Q: What does PBEsol give for a neutral Sb interstitial in tetragonal La₂Pd₄AuSb₃ [P4̄m2] (30-atom supercell, elemental reference states)?
A: The defect formation enthalpy ΔH_f is 1.45 eV.